{"formula": "Sr2PdO3", "sg": "Immm, #71", "xc": "r²SCAN", "theoretical density [g/cm3]": 6.05, "energy relative to the most stable decomposition products [meV per atom]": -39, "cohesive energy [eV atom⁻¹]": 4.97, "expt.": "density = 6.06 g/cm³ (X-ray density, X-ray powder diffraction)"}
{"formula": "boric oxide", "sg": "P32, #145", "xc": "PBEsol, of the electrons alone, at long wavelengths", "refractive index": 1.753, "birefringence δ": 0.002, "expt.": "B2O3 (amorphous): refractive index = 1.465 (at 546.1 nm, 293 K); B2O3 (hexagonal, P3121): size of the birefringence = 0.033"}